First-principles data

optB86b-vdW predicts that an antiparallel bilayer of CdI2-type ZnBr2 on ZrS2 midway between AbC AcB and AbC BaC stacking (stacking listed bottom to top, anions in uppercase, layers strained to a common in-plane lattice constant) (remark: not checked against measurements; sensitive to the choice of valence shells) has an energy relative to AbC AcB stacking of 16.87 meV per unit cell and an interlayer spacing between the facing atomic planes of 3.220 Å.